- amorphous InGaZnO₄, Zn atom (bonded to 5 O; 2.73 Å from the defect) at an O vacancy holding one H (charge +1; as H on metal; the missing O was bonded to 1 In and 2 Ga; nearest metals Ga at 1.9 Å, Ga at 2.1 Å, In at 2.3 Å, Zn at 2.8 Å and Zn at 3.1 Å): HSE06 on r²SCAN geometries (remark: such values missed their lab check; a learned potential made the glass; includes a lasting rearrangement of the glass) nuclear quadrupole coupling constant C_Q of ⁶⁷Zn 13.6 MHz
- amorphous In-Zn oxide (In:Zn = 1:3), Zn atom (with a share of the trapped electrons; neighbours O at 1.96, 2.00 and 2.15 Å; nearest metal Zn at 2.60 Å; 1.76 Å from the defect) at an O vacancy holding one H (charge -1; as H on metal; the missing O was bonded to 1 In and 3 Zn; nearest metals Zn at 1.5 Å, Zn at 1.8 Å, In at 2.0 Å, Zn at 2.5 Å and Zn at 3.1 Å): r²SCAN (remark: such values missed their lab check; a learned potential made the glass; it may ionize in a larger cell; metals trap two of the electrons, and in HSE06 such forms are almost never as stable as charge +1) nuclear quadrupole coupling constant C_Q of ⁶⁷Zn 15.9 MHz, EFG asymmetry parameter η 0.59